DFT results

- LiLaAg2P2 (10-10) [P-3m1], t_film = 11.1 Å: r2SCAN ionisation energy 4.62 eV
- KInBr3 [P-3], Sr at the K position (Sr_{K}) (9-fold site), site fraction 1/8: DD-r2SCANH calculated largest energy gap near the Fermi level 2.216 eV, calculated gap between the highest occupied and lowest unoccupied levels 1.831 eV, total magnetization of the cell 1 μ_B, maximum local spin moment 0.266 μ_B
- K2HgCl4 [C2/m]: r2SCAN (remark: doubtful) harmonic mean of the directional hole effective masses 1.466 m_e
- ZnIn4Ga5 [P1], Ge substituting for Ga (site 2 of 5), 1 in 15: PBEsol density of states within about 0.4 eV of the Fermi energy 0.389 states/eV per atom
- MgLa3Ag4 [P4/mmm], neutral Mg antisite on the La site (Mg_{La}) (12-fold site), 32-site supercell: rMS-RPBEl density of states within about 0.4 eV of the Fermi energy 0.847 states/eV per atom
- Pb3SnS4 (010) [C2/m], t_film = 8.3 Å: HSE06 ionisation energy 4.84 eV
- HgZnSe2 [Pmn2_1], neutral F in an interstitial position (F_{i}), pure-element reservoirs, 32-atom supercell: MS0 (remark: doubtful: it includes the strain energy of another functional's geometry) formation enthalpy -1.27 eV
- AlB5P4As2 [P3m1]: HSE06 calculated largest energy gap near the Fermi level 0.802 eV, calculated gap between the highest occupied and lowest unoccupied levels 0.802 eV
- MoW5Ir4Ni2 [Cm]: MACE-MPA-0 (machine-learned potential) formation energy from the elements -0.05 eV atom⁻¹
- Pt3Cu (10-10) [R-3m], t_film = 3.9 Å: HSE06 calculated VBM–CBM gap 0.00 eV
- V2MoAu [P4/nmm]: r2SCAN V/N 14.9 Å³ per atom
- Y4Ag3Zn [P4/mmm]: PET-OMat-S (machine-learned potential) GH 29.14 GPa, VRH-averaged elastic modulus E 75.68 GPa, elastic stiffness coefficient c11 94.30 GPa, elastic stiffness coefficient c12 48.85 GPa, elastic stiffness coefficient c13 45.96 GPa, elastic stiffness coefficient c33 93.41 GPa
- Sr2CuO2Cl [R-3m], neutral Sr interstitial (Sr_{i}), 24-site supercell: PBEsol calculated largest energy gap near the Fermi level 1.607 eV, calculated gap between the highest occupied and lowest unoccupied levels 1.607 eV
- Ca2Pt2Pd2P3 [I-4m2], neutral Pd antisite on the P site (Pd_{P}) (4-fold site), 36-site supercell: OFR2 density of states within about 0.4 eV of the Fermi energy 0.390 states/eV per atom
- La2Mn2Rh3B4 [Fmmm]: r2SCAN magnetic moment 0.29 μ_B/atom
- CrMoF6 [R-3], neutral Mo antisite on the Cr site (Mo_{Cr}), 32-site supercell: r2SCAN average outward displacement of the defect's nearest neighbors 0.118 Å, maximum host-atom displacement 0.168 Å